compound & space group & case & functional & calculated band gap Eg [eV] & measured \\
\hline
ordered ZnS0.5Te0.5 & I-42d & - & GW (G₀W₀@r2SCAN) & 2.8 & ZnS0.5Te0.5 (alloy): band gap = 2.36 eV \\
Y4Ag2ZnGa & R-3m & - & r2SCAN & 0.0 & - \\
Ca2LaYGa4Si4 & C2/m & - & PBEsol & 0.0 & - \\
Fe2TeS6 & P4_2/mnm & - & HSEsol & 0.0 & - \\
C5H5I3GaN & P2_1/c & on the lattice of C5H5Br3GaN & DD-RSH-CAM & 4.7 & - \\
C14H10 & P2_1 & at 3 GPa & r2SCAN+D4 & 2.7 & - \\
Zn2N & P4_2/mnm & - & HSE06 & 0.0 & - \\
SnTeS4 & P2/m & +1.5% shear strain between [100] and [010] & GW (G₀W₀@r2SCAN) & 1.4 & - \\